Computed values

According to r2SCAN, the (001) surface of Sr10Al4Si6O in Immm (ending in 2 Sr over Sr) has a tensile surface stress averaged over directions of 1.0 N/m.